{"compound": "(11-26)[1-100] symmetric tilt grain boundary of hcp Hf", "method": "PBEsol with spin–orbit coupling + Landauer transport", "remark": "the same calculation in r2SCAN missed its lab check; a lower structure may exist", "areal resistance [fΩ m²]": 1.63, "average reflection probability R [%]": 48.4, "area-normalized Landauer conductance [×10¹⁵ S/m²]": 0.2964}
{"compound": "CuCl2 surface with (001) orientation", "system": "reaction Cu* + Cl* + NH3(g) → Cu(NH2)* + HCl(g) at a top Cu atom (originally bonded to 4 Cl), periodic surface cell, 1.67 nm² in area", "method": "HSE06-D3(BJ)//r2SCAN+rVV10", "remark": "not checked against measurements; a lower magnetic state may exist", "ΔE of ligand uptake [eV]": 0.59}
{"compound": "the reaction iPr-amd* → CH3CH(CH3)NC(CH3)N* + CH3CHCH3* on Al/Cu-terminated θ-CuAl2(101)", "system": "iPr-amd: N,N'-diisopropylacetamidinate", "method": "harmonic transition-state theory on r2SCAN+rVV10//rev-vdW-DF2", "remark": "the same calculation in rev-vdW-DF2 missed its lab check on barriers", "log10 of the forward rate coefficient in s⁻¹ at 200 °C": -3.8, "log10 of the forward rate coefficient in s⁻¹ at 300 °C": -0.7, "log10 of the forward rate coefficient in s⁻¹ at 400 °C": 1.5, "log₁₀(k_−1/s⁻¹), reverse step, per site with θ = 1 for each reacting adsorbate, T = 300 °C": -8.1}
{"compound": "HZO", "space_group": "Pc, no. 7", "system": "zirconium vacancy next to an oxygen vacancy, O position, neighbour shell 1 Hf + 2 Zr averaging 2.11 Å, spin moment 1 μB at q = +1, 0 μB at q = 0, metastable at q = +1", "method": "DD-r2SCAN", "remark": "the host also self-traps holes; such values missed their lab check", "vertical photoluminescence energy for hole capture at charge 0 [eV]": 0.10, "E_abs for hole photoemission to the valence band from q = +1 (vertical) [eV]": 2.80}
{"compound": "one indium atom on an unsupported, defect-free monolayer of 1H-WSe2", "method": "r2SCAN+rVV10", "remark": "this method missed its lab check", "binding strength at the deepest site, measured from the isolated atom (positive if bound) [eV]": 0.91}
{"compound": "Al3InP4", "space_group": "P-43m, no. 215", "system": "ruthenium-on-aluminum substitution, atomically ordered alloy", "method": "hybrid DFT (HSE06)", "remark": "less sure for a partly filled d or f shell; the host's gap may be too narrow", "trap level E_t − E_v (0/+1) [eV]": 0.92, "trap depth E_c − E_t (0/+1) [eV]": 1.48, "trap level E_t − E_v (-1/0) [eV]": 1.71, "trap depth E_c − E_t (-1/0) [eV]": 0.70}
{"compound": "amorphous oxide of In and Zn in the atomic ratio 2:1", "system": "O atom (of a hydroxyl; neighbours Zn at 2.03 Å (which has 4 O), In at 2.17 Å (6 O), In at 2.40 Å (6 O); H at 1.000 Å; 1.0 Å from the defect) at two interstitial H from a split H2 (charge 0; as one H on metal and a hydroxyl; the metals nearest to either H are Zn at 1.6 Å, Zn at 2.4 Å, In at 2.5 Å, Zn at 2.6 Å and In at 2.7 Å)", "method": "DFT (r2SCAN)", "remark": "not checked against measurements; a learned potential made the glass; with the core hole its sign may differ", "initial-state O 1s core-level shift (CLS) from the mean O binding energy in the defect-free film [eV]": 1.10, "initial-state O 1s core-level shift (CLS) from the same atom's binding energy in the pristine structure [eV]": 1.32}
{"compound": "ZB indium phosphide", "system": "cadmium-on-indium substitution next to a carbon-on-phosphorus substitution, charge state -1, total spin 1/2, approximate point group C3v", "method": "DD-PBE0 on HSE06 geometries", "integrated spin density summed over all C sites [electrons]": 0.62, "integrated spin density summed over all Cd sites [electrons]": 0.06, "integrated spin density summed over all In sites [electrons]": 0.02, "integrated spin density summed over all P sites [electrons]": 0.30}
{"compound": "amorphous Al2O3/amorphous In3GaZn2O8 heterostructure", "system": "O vacancy with added N (charge +4; spin moment 1 μB; 6.9 Å into the amorphous In3GaZn2O8 from the interface; nearest its centre are N at 0.0 Å, O at 1.3 Å and O at 1.4 Å) in a stack", "method": "PBEsol on HSE06 geometries", "remark": "atoms' shifts narrowly missed their lab check; one small model of the interface; includes a wider rearrangement of the stack; an unsure alignment; atoms move off their sites", "change in initial-state O 1s binding energy caused by the defect at one atom 1.3 Å from its centre [eV]": 2.42, "change in initial-state O 1s binding energy caused by the defect at one atom 1.4 Å from its centre [eV]": 3.02, "change in initial-state Zn 2p binding energy caused by the defect at one atom 2.0 Å from its centre [eV]": 0.92, "initial-state In 3d core-electron binding energy shift (ΔCEBE) induced by the defect on one atom lying 2.9 Å from its centre, the lower in value of 2 classes at that radius [eV]": 0.70, "initial-state In 3d BE shift due to the defect for the atom with the higher of 2 distinct values 2.9 Å from its center [eV]": 1.01, "change in initial-state O 1s binding energy caused by the defect at one atom 2.9 Å from its centre [eV]": 0.20}
{"compound": "Fe(CO)2(NH3) + CO dissociation channel of the isolated Fe(CO)3(NH3) molecule", "method": "CCSD(T)//ωB97X-D3(BJ)", "remark": "not checked against measurements; some of this molecule's thresholds have a large triples correction; spin-contaminated", "bond dissociation energy at 0 K [eV]": 1.71}
{"compound": "third transition state in the aqueous cleavage of the Ge-Ge bond of Ge(OH)3-GeH3 (a cluster model of germanium) by acid hydrolysis with H3O⁺", "system": "3 further explicit waters, etchant at 1 mol/L, associative path; at this point: 2 H transfers", "method": "B3LYP-D4/C-PCM", "Ge-Ge bond distance (bond to the leaving group) [Å]": 4.102, "abs(ν_imag) [1/cm]": 799}
{"compound": "GaAs(110) fully covered with Ga–OH and As–H groups (one adsorbate per top-layer Ga or As)", "system": "those unreacted As-H bonds that were held in place (6 per cell) around the step O-H* + MoO2Cl2 → O-MoO2Cl* + HCl, computational cell 1.4 nm² in area", "method": "finite-field PBEsol", "remark": "not checked against measurements; the product may have lower forms; each bond is taken as a local mode", "integrated molar absorption coefficient summed over their IR stretching bands (after the step, field normal to the surface) [km/mol]": 4}
{"compound": "amorphous oxide of Ga and Zn in the atomic ratio 1:2", "system": "O atom (neighbours Ga at 1.87 Å (which has 4 O), Zn at 1.96 Å (4 O), Zn at 2.03 Å (4 O), Zn at 2.12 Å (4 O); 2.69 Å from the defect) at an O vacancy (charge +2; the missing O was bonded to 1 Ga and 2 Zn; nearest metals Zn at 2.3 Å, Zn at 2.6 Å, Ga at 2.9 Å, Zn at 3.1 Å and Zn at 3.1 Å)", "method": "DFT (r2SCAN)", "remark": "such values missed their lab check; a learned potential made the glass", "¹⁷O quadrupole coupling constant (C_Q) [MHz]": 2.66, "quadrupole asymmetry parameter η": 0.81}
{"compound": "reaction CoCp(CO)2* → Co(cyclo[CCHCHCHCH])(CO)2* + H* on Si-terminated CoSi2(111) precovered with 5.4 CH3 per nm²", "system": "slab area 1.49 × 10⁻¹⁴ cm² per cell", "method": "harmonic transition-state theory on r2SCAN+rVV10//rev-vdW-DF2", "remark": "the same calculation in rev-vdW-DF2 missed its lab check on clean surfaces' barriers; the surface itself rearranges; may be too fast, as any rise to the separated fragments isn't counted", "log10 of the forward rate coefficient in s⁻¹ at 200 °C": 5.2, "log10 of the forward rate coefficient in s⁻¹ at 300 °C": 7.0, "log10 of the forward rate coefficient in s⁻¹ at 400 °C": 8.2, "common logarithm of the reaction probability per surface collision from the gas phase at 300 °C, layer blocking not included": -2.0}
{"compound": "gaseous Ga(NH2)(NHtBu)2", "system": "name: amidobis(tert-butylamido)gallium", "method": "r2SCAN-D4//ωB97X-D3(BJ)", "remark": "not checked against measurements", "adiabatic ionisation potential (AIP) [eV]": 7.34}
{"compound": "h-boron nitride", "space_group": "P63/mmc, no. 194", "system": "nitrogen antisite on the boron site, μ_tot(q = 0) = 0 μB, μ_tot(q = -1) = 1 μB", "method": "HISS", "remark": "a lower electronic state was found; the same atoms are lower as another defect; from an extrapolated curve; such values missed their lab check", "ΔE_rel at q = -1, initial geometry q = 0 [eV]": 2.81}
{"compound": "amorphous InGaZnO4 with 6.9 OH per nm²", "system": "band of the bend of OH bonded to Al and In (the lower in wavenumber of 2 such; 2 modes per cell) at the reacting site after the step O-H* + AlMe3 → O-AlMe2* + CH4, 1.2 nm² cell", "method": "DFT (PBEsol)", "remark": "not checked against measurements; one small patch, and a learned potential made the glass; the product may have lower forms; less sure, as it couples to atoms that were held", "per-cell infrared absorption intensity for light polarized normal to the surface [km/mol]": 1.7}
{"compound": "amorphous In-Ga oxide (In:Ga = 3:1)", "system": "Ga atom (neighbours O at 1.81, 1.87 and 1.87 Å; H at 1.56 Å; nearest metal Ga at 3.04 Å; 1.56 Å from the defect) at an O vacancy holding one H (charge -1; as H on metal; the missing O was bonded to 2 In and 2 Ga; nearest metals Ga at 1.8 Å, In at 2.3 Å, In at 2.6 Å, Ga at 3.4 Å and Ga at 3.5 Å)", "method": "LAK on r2SCAN geometries", "remark": "such values missed their lab check; a learned potential made the glass; the structure isn't a minimum in HSE06; it may ionize in a larger cell; metals trap two of the electrons, and in HSE06 such forms are almost never as stable as charge +1; includes a lasting rearrangement of the glass", "nuclear quadrupole coupling constant C_Q of ⁷¹Ga [MHz]": 20.0, "quadrupole asymmetry parameter η": 0.69}
{"compound": "AlH3(N(CH3)3) adsorbed on Al-terminated Al3Ti(110) precovered with 15.0 F per nm²", "system": "slab area 1.4 × 10⁻¹⁴ cm² per cell", "method": "r2SCAN+rVV10//rev-vdW-DF2", "remark": "the same calculation in rev-vdW-DF2 missed its lab check on clean surfaces; the surface itself rearranges; the layer rearranges into a lower form than its reference; an adsorbed state may be short-lived; it may split as it lands; may include a further rebuilding of the surface", "adsorption energy ΔE_ads (exothermic negative) [eV]": -0.76}
{"compound": "reaction Rh(C2H4)2(acac)* → Rh(CH3C(O)CHC(CH2)O)(C2H4)2* + H* on Rh(111) precovered with 6.4 CH3 per nm²", "system": "1.57 nm² cell, acac: acetylacetonate", "method": "optB88-vdW//rev-vdW-DF2", "remark": "the same calculation in rev-vdW-DF2 missed its lab check on clean surfaces' barriers; the barrier may be too high, as the path starts above the reactants' lowest state", "energy barrier for the surface reaction from the adsorbed initial state [eV]": 1.14}
{"compound": "tungsten", "space_group": "Im-3m, no. 229", "system": "random substitution of tungsten by iridium, N_defects/N_sites = 12.0/100", "method": "DFT (PBEsol)", "ρ [g/cm³]": 19.9, "volumetric strain with respect to the ideal crystal with an equal number of sites (error bar of at least 0.5 percentage points) [%]": -0.8}
{"compound": "In-Ga-Zn oxide (amorphous, 1:3:2 metal atomic ratio)", "system": "O atom (bonded to 2 Ga and 1 Zn; 3.76 Å from the defect) at interstitial H (charge -1; as a hydroxyl; nearest metals Ga at 2.4 Å, Ga at 2.7 Å, Ga at 2.7 Å, Zn at 2.7 Å and Zn at 2.7 Å)", "method": "HSE06 on r2SCAN geometries", "remark": "such values missed their lab check; a learned potential made the glass; metals trap two of the electrons, and in HSE06 such forms are almost never as stable as charge +1; includes a lasting rearrangement of the glass; the sign means little, as η is near 1", "¹⁷O quadrupole coupling constant (C_Q) [MHz]": -4.37}
{"compound": "wurtzite GaN", "space_group": "P63mc", "system": "Si on Ga's site next to interstitial N, charge +1, spin 1/2, about Cs symmetry, nucleus: Ga with 4 N at 1.96 Å, 2.9 Å from the atom with the most spin", "method": "r2SCAN on HSE06 geometries", "remark": "the isotropic part lacks core polarization; in a test radical the isotropic part was over 25% off the all-electron value", "isotropic hyperfine parameter a(⁶⁹Ga) [MHz]": -9.38, "axial hyperfine coupling constant b of ⁶⁹Ga (with A∥ = a + 2b) [MHz]": 0.72}
{"compound": "hydroxylated anatase TiO2(001) surface (4.7 terminal OH/nm²)", "system": "C atom (bonded to 3 H and N; 5.4 Å above the adsorbate-free surface's top heavy atom; one of 4 alike) of intact adsorbed HfCp(NMe2)3, θ = 0.78 nm⁻²", "method": "r2SCAN ΔSCF on r2SCAN+rVV10 geometries", "remark": "its lab check passed, but had no case like this; the real surface's full reconstruction is left out; at best metastable, as a reacted form is lower", "BE(C 1s) relative to E_vac of the surface prior to adsorption (single-line experimental calibration) [eV]": 291.24}